Simulation summary

r2SCAN+rVV10 run on bare Ru(0001), reaction Ru(EtCp)(dmpd) → C14H19Ru* + H* (by C-H scission; Ru(EtCp)(dmpd) = (2,4-dimethylpentadienyl)(ethylcyclopentadienyl)ruthenium) at a full inhibitor layer of bis(dimethylamino)dimethylsilane (bound by SiMe2(NMe2)2 → SiC6H17N2* + ½ H2; 1.9 per nm²), 1.57 nm² cell (remark: an unconfirmed saddle; the inhibitors move aside, over an unknown barrier) finished: Bader atomic charge of the Ru atom taking part in the reaction, at the transition state = 0.05 e, Bader atomic charge of the C atom taking part in the reaction, at the transition state = -0.14 e, Bader atomic charge of the H atom taking part in the reaction, at the transition state = -0.04 e